DFT results

formula & space group & system & theory & remark & result \\
\hline
HfTi$_{2}$NbSi$_{8}$ & #6 & - & WC & - & electronic density of states near the Fermi level (within about 0.4 eV) 0.374 states/eV per atom \\
CoAg$_{2}$Al & #156 & FM & DFT-r2SCAN & - & electronic density of states near the Fermi level (within about 0.4 eV) 0.446 states/eV per atom; spin polarisation in the vicinity of the Fermi level -31.40 %; maximum spin magnetic moment on a single atom 1.636 Bohr magnetons \\
TaMoS4 & P-3m1 & - & DFT (LDA) & - & electronic density of states near the Fermi level (within about 0.4 eV) 0.320 states/eV per atom \\
ordered Hf$_{0.5}$Zr$_{0.5}$N & #164 & - & DFT-PBEsol & - & electronic density of states near the Fermi level (within about 0.4 eV) 0.256 states/eV per atom; ΔE relative to the P$\bar{6}$m2 ordered structure (25% unlike pairs) -0.012 meV atom⁻¹ \\
MoSn$_{4}$S$_{10}$ & #164 & - & vdW-DF-cx & doubtful: the average over energy may be far from the value at the Fermi level itself, and can even change the other way & electronic density of states near the Fermi level (within about 0.4 eV) 0.205 states/eV per atom \\
beta-elemental tantalum & #136 & uniaxial [001] strain of -3% & DFT-PBEsol & - & electronic density of states near the Fermi level (within about 0.4 eV) 0.835 states/eV per atom; E$_{strained}$ − E$_{unstrained}$ 11.45 meV atom⁻¹; uniaxial stress σ (positive in tension) -6.711 GPa \\
ZrTiTa2Ir4Si4 & Pm & -3% biaxial strain in the (001) plane & r2SCAN+rVV10 & - & electronic density of states near the Fermi level (within about 0.4 eV) 0.469 states/eV per atom \\
Ru$_{7}$B$_{3}$ & #186 & biaxial ε$_{∥}$ = +2%, (10$\bar{1}$0) plane & WC & - & electronic density of states near the Fermi level (within about 0.4 eV) 0.916 states/eV per atom \\
ScBP2 & Amm2 & on the lattice of ScBAs2 & TPSS & - & electronic density of states near the Fermi level (within about 0.4 eV) 0.252 states/eV per atom \\
Hf$_{5}$TiN$_{6}$ & #123 & uniaxial [100] strain of -2% & DFT-r2SCAN & - & electronic density of states near the Fermi level (within about 0.4 eV) 0.319 states/eV per atom \\
MgNiS$_{2}$ & #227 & - & rVV10 & - & electronic density of states near the Fermi level (within about 0.4 eV) 0.451 states/eV per atom; spin polarisation in the vicinity of the Fermi level 7.27 %; maximum spin magnetic moment on a single atom 1.037 Bohr magnetons \\
TiWS2Se2 & P3m1 & - & r2SCAN+rVV10 & - & electronic density of states near the Fermi level (within about 0.4 eV) 0.164 states/eV per atom \\
ordered W$_{0.25}$Mo$_{0.75}$N & #64 & - & LDA (VWN) & doubtful: the cells may differ in a second way, such as a distortion that only some of them made, so their differences needn't come from the stated change & electronic density of states near the Fermi level (within about 0.4 eV) 0.472 states/eV per atom \\
TaNbN2 & P-6 & -2.4% biaxial strain in the (0001) plane, other dimensions held & DFT-PBE & - & electronic density of states near the Fermi level (within about 0.4 eV) 0.119 states/eV per atom \\
W3ReS6Se2 & P3m1 & - & DFT-PBE & - & electronic density of states near the Fermi level (within about 0.4 eV) 0.222 states/eV per atom \\
CoZn$_{5}$O$_{6}$ & #156 & - & DFT-PBE & doubtful & electronic density of states near the Fermi level (within about 0.4 eV) 0.156 states/eV per atom; spin polarisation in the vicinity of the Fermi level -87.96 % \\
Ru$_{3}$Rh$_{2}$NiAl$_{6}$ & #71 & [001]–[100] shear strain: +4.5% & DFT-PBE & - & electronic density of states near the Fermi level (within about 0.4 eV) 0.253 states/eV per atom; E$_{strained}$ − E$_{unstrained}$ 9.133 meV atom⁻¹; shear component of the stress tensor 4.926 GPa \\
TaSe$_{2}$ (tantalum(IV) selenide) & #205 & - & optB88-vdW & - & electronic density of states near the Fermi level (within about 0.4 eV) 1.029 states/eV per atom; modulus of rigidity (Hill average) 37.62 GPa; Young's modulus (Voigt–Reuss–Hill average) 100.9 GPa; E − E_2H 453.8 meV atom⁻¹; ν$_{H}$ 0.341; longitudinal wave speed c$_{L}$ in a polycrystal 4.277 km/s \\
La3Au4 & R-3 & - & DFT-r2SCAN & - & electronic density of states near the Fermi level (within about 0.4 eV) 0.738 states/eV per atom \\
W6AlSiC4 & P-6m2 & on the lattice of Ti6AlSiC4 & DFT-PBEsol & - & electronic density of states near the Fermi level (within about 0.4 eV) 0.619 states/eV per atom \\
Nb$_{3}$WO$_{8}$ & #65 & P = 3 GPa & optB88-vdW & - & electronic density of states near the Fermi level (within about 0.4 eV) 0.448 states/eV per atom \\
Fe$_{7}$Co$_{6}$Ni & #10 & biaxial ε$_{∥}$ = +1%, (001) plane & revPBE & - & electronic density of states near the Fermi level (within about 0.4 eV) 0.752 states/eV per atom; spin polarisation in the vicinity of the Fermi level -62.11 %; maximum spin magnetic moment on a single atom 2.812 Bohr magnetons \\
Zr$_{2}$NbAl$_{9}$ & #12 & constrained to the Ti$_{2}$NbAl$_{9}$ lattice & DFT-r2SCAN & - & electronic density of states near the Fermi level (within about 0.4 eV) 0.276 states/eV per atom \\
WHf3Se5Te3 & P3m1 & - & DFT-r2SCAN & - & electronic density of states near the Fermi level (within about 0.4 eV) 0.277 states/eV per atom \\